PBE run on spinel mercury chromium selenide finished: E_f = -0.45 eV atom⁻¹
HSE06 run on CrMoCl6 (#162) finished: computed energy gap = 2.64 eV
PBEsol run on Rh3Tl2Pb (#191) finished: volume = 20.4 Å^3/atom
r2SCAN run on EuSbO4 (#15) finished: ρ = 7.40 g/cc, cohesive energy = 4.92 eV atom⁻¹
DD-r²SCANH with spin-orbit coupling run on Cs2CaCl4 (#63) finished: excess of the smallest direct bandgap over the fundamental bandgap at the DD-r2SCANH level = 0.00 eV
r2SCAN run on MgCu4Sn-type YMgNi4 (remark: the magnetic order is undecided) finished: magnetic moment per atom = 0.08 Bohr magnetons per atom
r2SCAN run on Ti2NbRu (#123) finished: ρ = 7.54 g/cc, energy above the lowest-energy combination of other phases = 37 meV atom⁻¹, cohesive energy = 5.90 eV atom⁻¹, DOS(EF) = 0.81 per eV per atom
r2SCAN run on YMn4Cu4Al4 (I4/mmm) finished: largest atomic magnetic moment = 3.73 μ_B, magnetisation μ0M = 0.00 T, unsigned degree of spin polarisation at EF = 0.0 %, magnetic energy difference ΔE = E_other − EFM (lowest-energy other order) = -161.2 meV per magnetic atom
r²SCAN+rVV10 run on RbNa3Pt2C4 (Pm) finished: E_f = -0.06 eV atom⁻¹
r2SCAN run on trichromium tetroxide (#141) finished: shear modulus = 70.6 GPa, tensile modulus = 186 GPa
r2SCAN run on V3BrCl5 (Cm) finished: magnetic moment per atom = 0.00 Bohr magnetons per atom
HSE06 run on MnRhO3 (#146) finished: computed minimum vertical gap between the valence and conduction bands = 1.78 eV, ρ = 6.65 g/cc
r2SCAN run on Gd2YH4 (#166) finished: E_f = -0.62 eV atom⁻¹
r2SCAN run on normal spinel dimagnesium titanate finished: volume = 10.5 Å^3/atom
the learned potential PET-OMATPES, at its own relaxed structure and not DFT's run on CsV3Bi4Sb (P6/mmm) finished: average atomic volume at the MLIP-relaxed geometry = 30.52 Å^3/atom, MLIP formation energy of the MLIP-relaxed structure = -0.217 eV atom⁻¹, MLIP E_hull (MLIP-relaxed structure) = 35 meV atom⁻¹
r²SCAN+U run on NiCoFeO4 (#74) finished: magnetic moment per atom = 0.43 Bohr magnetons per atom
r²SCAN+rVV10 run on CsBiO2 (#15) finished: volume = 23.4 Å^3/atom
r2SCAN run on orthorhombic rhenium(IV) oxide finished: magnetic moment per atom = 0.00 Bohr magnetons per atom
r2SCAN run on Lu2ReC2 (#62) finished: E_f = -0.59 eV atom⁻¹
r2SCAN run on CsFeOSe (#46) finished: ρ = 4.76 g/cc, energy above the lowest-energy combination of other phases = -10 meV atom⁻¹, cohesive energy = 4.07 eV atom⁻¹
r²SCAN+U run on CrGeO4 (#8) finished: ρ = 5.55 g/cc, energy above the lowest-energy combination of other phases = 26 meV atom⁻¹, DOS(EF) = 0.12 per eV per atom
r²SCAN, on the structure from r²SCAN run on tolovkite (IrSbS) (#198) finished: ε∞ (r2SCAN) = 14.60
r2SCAN run on MoBO4 (I41/amd) finished: E_f = -2.21 eV atom⁻¹
r2SCAN run on VRe2 (#164), spin polarization neglected finished: E_f = -0.23 eV atom⁻¹